First-principles data

1T-niobium diselenide | vdW-DF-C09 | electronic density of states near the Fermi level (within about 0.2 eV): 0.578 states/eV per atom | mean Fermi speed: 4.836 10⁵ m/s
Mo₃Pb (Pm-3n, #223), in the Mo₃Sn lattice | r2SCAN | ⟨dNN⟩: 2.625 Å | average Pb-site bond length (12 nearest neighbors): 2.851 Å
Cd₂GeS₄ (I-42m, #121) | vdW-DF-cx | theoretical minimum direct band gap: 2.059 eV
Zr2InC (R3m) | r2SCAN | theoretical density: 6.973 g/cm3 | ⟨dNN⟩: 2.519 Å | cell length a: 3.353 Å | c-axis length: 22.69 Å | average Zr-site bond length (3 nearest neighbors): 2.300 Å [experimental value: Zr2InC (P63/mmc): density 7.1 g/cm³]